* Cu2GeTeS2 [Imm2], Nb incorporated on the Cu sublattice (Nb_{Cu}): the study of a defect (r2SCAN, against HSE06's band edges) defect's formation energy in mid-gap, under the growth that favours it 3.05 eV
* SrMo5O8 [P21/c], neutral Mo vacancy (V_{Mo}), Mo-rich: DFT-r2SCAN defect formation energy 2.73 eV
* RbNa2Au3Bi2 [R-3m]: r2SCAN+rVV10 volume 27.4 Å³/atom
* TaN [P-62m], rich: N: DFT-PBEsol surface energy of the lowest termination of the easiest face at the N-rich limit 2.38 J/m², work function of the lowest termination of the easiest face at the N-rich limit 4.92 eV
* InGe2SbTe5 [P3m1]: r2SCAN+rVV10 density 6.39 g/cm³, energy above competing phases 37 meV/atom, cohesive energy 3.05 eV/atom; vs experiment: InGe2SbTe5 (trigonal, P-3m1): density 6.4356 g/cm³ (X-ray density from lattice parameters)
* τ-Hf2Ni21B6: DFT-r2SCAN bulk modulus 245 GPa
* In2Si2O7 [C2/m], interstitial H: the study of a defect (r2SCAN, against HSE06's band edges, with one trapped carrier's self-interaction removed) defect's formation energy in mid-gap, under the growth that favours it 0.18 eV
* ordered BeTe0.75Se0.25 [P-4m2], Bi incorporated on the Se sublattice (Bi_{Se}): the study of a defect (r2SCAN, against HSE06's band edges, with one trapped carrier's self-interaction removed) defect's formation energy in mid-gap, under the growth that favours it 1.29 eV
* Nb3O2Te4 [C2/m]: r2SCAN+rVV10 density 6.20 g/cm³, energy above competing phases 120 meV/atom, cohesive energy 5.19 eV/atom, states at Fermi level 0.34 per eV per atom
* Fe3NiN [Pm-3m]: DFT-r2SCAN calculated band gap 0.00 eV
* YZr2N3 [I4/mmm]: DFT (LDA) net moment 0.00 μB/atom
* La8RuIr24Al15 [Cmm2]: DFT-r2SCAN (remark: the magnetic order is undecided) largest atomic moment 0.53 μB, magnetisation 0.01 T, size of the spin polarisation at Fermi level 1 %